According to HSE06-D3(BJ)//r²SCAN+rVV10, trimethylgallium adsorbed on a full inhibitor layer of aniline (bound by aniline + OH* → C6H6N* + H2O; 4.2 per nm²), less one molecule per cell, on OH-terminated amorphous HfO$_2$ (6.7 OH nm⁻²) (1.19 nm² periodic slab model) (remark: not checked against measurements; one patch of a glass that a learned potential made) has an adsorption energy of the intact molecule, negative when bound of -0.76 eV. At the transition-state theory on rev-vdW-DF2//r²SCAN+rVV10 level, MoCl5 adsorbed on a full inhibitor layer of phenol (bound by phenol + OH* → C6H5O* + H2O; 4.1 per nm²), less one molecule per cell, on OH-terminated amorphous SiO$_2$ (4.1 OH nm⁻²) (A = 1.45 nm², P = 10 Pa) (remark: not checked against measurements; one patch of a glass that a learned potential made; the slab has a lower form; with estimated vibrations) shows a common logarithm of the fraction of sites occupied by the intact molecule at equilibrium at 400 °C, disregarding reactions of -8.9. According to rev-vdW-DF2//r²SCAN+rVV10, the reaction [C7H8N]* + MoCl5 → Cl* + [C7H8N]MoCl4* at a full inhibitor layer of p-toluidine (bound by toluidine → C7H8N* + ½ H2; 5.6 per nm²), less one molecule per cell, on bare TiN(100) (1.78 nm² cell) (remark: not checked against measurements) has a net reaction energy with reactants and products at infinite separation of 0.69 eV. According to transition-state theory on r²SCAN+rVV10, the reaction SiH3(NiPr2) → SiH2(NiPr2)* + H* (SiH3(NiPr2) = (diisopropylamino)silane) at a full inhibitor layer of aniline (bound by aniline → C6H6N* + ½ H2; 2.7 per nm²), less one molecule per cell, on clean W(110) surface (A = 1.48 nm², P = 10 Pa) (remark: not checked against measurements; assumes that the H is carried off; with estimated vibrations) has a log₁₀ of the net reaction rate per surface site (s⁻¹) at 150 °C, side reactions ignored of 4.3, a log₁₀ of the net reaction rate per surface site (s⁻¹) at 250 °C, side reactions ignored of 4.3 and a log₁₀ of the net reaction rate per surface site (s⁻¹) at 350 °C, side reactions ignored of 4.3. At the transition-state theory on r²SCAN+rVV10 level, bis(ethylcyclopentadienyl)ruthenium adsorbed on a full inhibitor layer of thiophene (bound by thiophene → C4H3S* + ½ H2; 4.7 per nm²), less one molecule per cell, on clean Cu(111) surface (A = 1.48 nm², P = 10 Pa) (remark: not checked against measurements; with estimated vibrations) shows a common logarithm of the fraction of sites occupied by the intact molecule at equilibrium at 250 °C, disregarding reactions of -6.0. According to rev-vdW-DF2//r²SCAN+rVV10, tetrakis(dimethylamido)hafnium adsorbed on a full inhibitor layer of butylsilane (bound by SiH3(nBu) → SiC4H10* + H2; 6.3 per nm²) on bare Ru(0001) (1.57 nm² cell) (remark: not checked against measurements; the reference layer relaxed to a lower form) has an adsorption energy of the intact molecule, negative when bound of -0.58 eV.